Calculated properties

r2SCAN+rVV10 run on clean AlN(000-1)-2×2 with Al adatoms, reaction NH2N(CH3)2(g) → NH2* + N(CH3)2* (dissociative adsorption; NH2 goes to the N rest atom and N(CH3)2 to the Al adatom) at an adatom and the nearest rest atom (bare Al and bare N), 1.00 nm² cell (remark: this method missed its lab check on barriers; a state may be no true minimum) finished: ΔE‡_rev = 1.56 eV
PBEsol on r2SCAN geometries run on Si0.5Ge0.5(100)-(2×1), with one Cl on each dimer atom, one impact of a neutral 25 eV Xe atom, incident along the normal, aimed at a point 0.1 Å from the highest Si atom, on a line that passes 0.64 Å from Cl 1.9 Å above the top and 0.10 Å from Si at the top, slab at 0 K (remark: not checked against measurements; one trajectory, not a mean) finished: net energy change of the relaxed slab plus any departed species at rest, relative to the pristine slab and the free projectile = 4.93 eV
r2SCAN+rVV10 run on clean m-HfO2(-111), C atom (in C6H18N3Sn; bonded to 3 H and N; C-N 1.47 Å; one of 5 alike) of the adsorbed product of the step Sn(NMe2)4 → Sn(NMe2)3* + NMe2*, coverage = 0.76/nm2 (remark: the product may have lower forms) finished: bonded C–H distance = 1.09 Å, z coordinate relative to the highest non-hydrogen atom of the slab without adsorbate = 2.0 Å
HSE run on interstitial H near the interface of SiO2 on Ge(001), 0.4 Å into the amorphous SiO2 from interface 2, bonded to 1 O at charge +1, bonded to 1 O at charge -1 (remark: one site in one model; the H stays a proton, with its electrons on the stack's own atoms; this method missed its lab check) finished: isotropic Ge-73 hyperfine coupling constant of the atom with the largest spin density, charge state 0 = -199.4 MHz